Calculated properties

## gaseous W(CO)4(PH3), name: tetracarbonyl(phosphine)tungsten
G0W0@ωB97X-D3(BJ)//ωB97X-D3(BJ) results
remark: not checked against measurements
binding energy of the occupied level numbered 13 from the HOMO, degenerate sets counted once: 17.7 eV
binding energy of the occupied level numbered 14 from the HOMO, degenerate sets counted once: 18.3 eV
binding energy of the occupied level numbered 15 from the HOMO, degenerate sets counted once: 18.8 eV
binding energy of the occupied level numbered 16 from the HOMO, degenerate sets counted once: 22.0 eV
binding energy of the occupied level numbered 17 from the HOMO, degenerate sets counted once: 33.1 eV
binding energy of the occupied level numbered 18 from the HOMO, degenerate sets counted once: 34.1 eV

## reaction SiCl4* → SiCl3* + Cl* on Si-terminated PtSi(011) (axes b < a < c) precovered with 5.1 Cl per nm², in-plane cell area 1.58 nm²
harmonic transition-state theory on r2SCAN+rVV10//rev-vdW-DF2 results
remark: the same calculation in rev-vdW-DF2 missed its lab check on clean surfaces' barriers; the barrier may be too high, as the path starts above the reactants' lowest state; the layer rearranges into a higher form than its reference, and a lower one may exist
log10 of the rate constant of the forward reaction in s⁻¹ at 200 °C: -10.2
log10 of the rate constant of the forward reaction in s⁻¹ at 300 °C: -6.3
log10 of the rate constant of the forward reaction in s⁻¹ at 400 °C: -3.6
log10 of the reactive uptake coefficient at 300 °C, excluding site blocking by the layer: -19.9

## glassy Ga₂O₃, Ga atom (bonded to 4 O; 2.35 Å from the defect) at interstitial H (charge +1; as a hydroxyl; nearest metals Ga at 2.3 Å, Ga at 2.3 Å, Ga at 2.5 Å, Ga at 2.5 Å and Ga at 3.1 Å)
LAK on r2SCAN geometries results
remark: such values missed their lab check; a learned potential made the glass
⁷¹Ga quadrupole coupling constant (C_Q): 19.8 MHz

## amorphous SiO₂ with a surface OH density of 4.1 nm⁻², band of the symmetric Si-O stretch of O bonded to C and Si (mixed with the Si-C stretch of CH2 bonded to C and Si; one mode per cell) at the reacting site after the step O-H* + Si(nPr)(OMe)3 → O-Si(nPr)(OMe)2* + MeOH, in-plane cell area of 1.5 nm²
PBEsol results
remark: one small patch, and a learned potential made the glass; another conformer than in r2SCAN+rVV10; the product may have lower forms
⟨d⟩ of the stretching bonds: 1.655 angstrom